DFT results

crystal & system & theory & remark & mean distance from P to 2 P neighbours (for the defect's P with the shorter distance to its nearest P, 64-site cell, one k-point) [Å] & mean distance from P to 3 P neighbours (for the defect's P with the longer distance to its nearest P, 64-site cell, one k-point) [Å] \\
\hline
ZB InP & phosphorus–phosphorus complex (P_In–P_In), charge state 0, C1 symmetry & PBEsol at r²SCAN's lattice & further local modes may be missing & 2.231 & 2.299 \\